Simulation summary

Au6 Hf1 Mg5(100) surface (C2/m, no. 12), slab thickness = 20.9 Å by PBEsol → surface energy γ 0.94 J m⁻²
Ni1 O4 V1(001) surface (C2/m, no. 12), slab thickness = 18.0 Å by PBEsol → average DOS within approximately ±0.2 eV of the Fermi level 0.306 states/eV per atom, spin polarization around the Fermi energy 3.93 %, largest single-site spin moment (m_max) 0.840 Bohr magnetons
Ba2 O4 V1(001) surface (I4/mmm, no. 139), slab thickness = 13.3 Å by MS0 → ionization potential (IP) 1.41 eV
Ag1 Au2 Ga1 Sc4 (R-3m, no. 166) by r²SCAN → unit-cell parameter a 4.784 Å, lattice parameter c 23.47 Å
ordered PbCd3S1.5Se2.5 (Cm, no. 8), Te(S) (site 2 of 3), on 1 of 6 sublattice sites by HSE06 → calculated widest band gap in the vicinity of the Fermi level 0.963 eV, calculated E_LUMO − E_HOMO 0.963 eV
SrHfIr2Al (I-4m2), (100) surface, 12.7 Å film by HSE06 → calculated band gap Eg 0.00 eV
ordered Rb0.5K0.5Mg3CdP3 (Fmm2, no. 42) by PET-MAD-S 1.6+D3(BJ) (machine-learned potential) → formation energy per atom -0.68 eV per atom
N1 Ni1 Si1 Y1, (100) slab, slab thickness of about 7 Å, indexed in the ordered cell, Ni atoms nearest the surface replaced with Fe by LDA → average DOS within approximately ±0.2 eV of the Fermi level 0.686 states/eV per atom, spin polarization around the Fermi energy -24.91 %, largest single-site spin moment (m_max) 1.633 Bohr magnetons
Fe2 Mo1 Pt3 (P4/mmm, no. 123) by OFR2 → calculated band gap Eg 0.00 eV
Ni1 O1 (R-3m, no. 166), substitutional vanadium impurity at the Ni site, on 1 of 26 sublattice sites by PBEsol → unit-cell parameter a 2.925 Å, lattice parameter c 7.118 Å, mean distance between the dopant and its 6 nearest neighbours 2.030 Å, relative change in mean atomic volume 0.572 %
Cd1 Cs1 Pb1 Rb1 (Ama2, no. 40) by HSE06 → density 4.783 g/cc, mean nearest-neighbour distance 3.437 Å, unit-cell parameter a 7.022 Å, unit-cell edge length b 8.929 Å, lattice parameter c 11.92 Å, average distance from Cs to its 15 nearest neighbors 4.330 Å
SnGe8Si3 (P1), Ga substituting for Ge (site 6 of 8), 1 in 16 by WC (remark: doubtful: it includes the strain energy of another functional's geometry) → substitution energy 0.25 eV
Au1 Ge1 La2(110) surface (Fm-3m, no. 225), slab thickness = 5.3 Å by r²SCAN → surface energy γ 0.78 J m⁻²
Co3 Cu1 Mg2 O8 (R3m, no. 160) by HSE06 → calculated widest band gap in the vicinity of the Fermi level 2.013 eV, calculated E_LUMO − E_HOMO 1.076 eV, largest single-site spin moment (m_max) 0.804 Bohr magnetons
Cu1 S2 Sb1 (P-1, no. 2), V(S)^{×} (3-fold site), 32 atoms/cell by HSE06 → calculated widest band gap in the vicinity of the Fermi level 1.418 eV, calculated E_LUMO − E_HOMO 1.418 eV [experimental value: undoped Cu1 S2 Sb1 (Pnma): band gap 1.5 eV (approximate)]
InTeI (C2/m), Se substituting for I, 1 in 12 by rVV10 → total spin moment per cell 0.909 Bohr magnetons, largest single-site spin moment (m_max) 0.390 Bohr magnetons
Ge2 O6 Sn1 Zn1 (R3, no. 146), V(Zn)^{×}, supercell size: 40 atoms, reference: pure elements by PBEsol → formation energy E_f 0.64 eV
CoCu2Al4 (C2/m) by MACE-MPA-0 (machine-learned potential) (remark: without LO-TO splitting) → highest-frequency Γ mode without LO–TO splitting 364 cm^-1
Ta1 Ti1 W1(11-20) surface (P3m1, no. 156), slab thickness = 6.8 Å by r²SCAN+D3(BJ) → average DOS within approximately ±0.2 eV of the Fermi level 1.195 states/eV per atom
As1 Pd5 Pt1 (P4/mmm, no. 123), Al(As), on 1 of 4 sublattice sites by r²SCAN+SOC (remark: doubtful: it includes the strain energy of another functional's geometry) → substitution energy -0.79 eV
S2 Ti1, Bi(Ti) in a sheet, on 1 of 12 sublattice sites by PBEsol → vacuum work function 6.10 eV
beta-Lu2Si2O7, Ir(Lu), on 1 of 6 sublattice sites by PBEsol → substitution energy 9.55 eV
Ag1 Mg2 Y1 (F-43m, no. 216), C(i)^{×}, 32 atoms/cell by LDA → average DOS within approximately ±0.4 eV of the Fermi level 0.514 states/eV per atom
Hf5 Ru6 Zr1(010) surface (Cmmm, no. 65), slab thickness = 20.5 Å by optB88-vdW → average DOS within approximately ±0.2 eV of the Fermi level 0.430 states/eV per atom